First-principles data

Compound; Symmetry; System; Theory; Remark; Result
AlGaInP3; P3m1, No. 156; Ge incorporated on the In sublattice, 1/4 substitution; PBE; -; ΔE_sub 0.97 eV
AlB2(11-20) surface; P6/mmm, No. 191; film thickness 12.0 Å; PBEsol; -; "average nearest-neighbour interatomic distance 1.917 Å; slab thickness between the outermost nuclei 10.97 Å; shortest nearest-neighbor distance 1.659 Å"
PdNiSi2; Pmn21; (100) surface, 6.8 Å film; LDA; doubtful: it includes the strain energy of another functional's geometry; γ_surf 2.03 J/m²
GeP; -; freestanding sheet; PBEsol; -; "unit cell dimension a 3.616 Å; length of lattice vector b 21.17 Å; thickness between the outermost atoms 4.958 Å"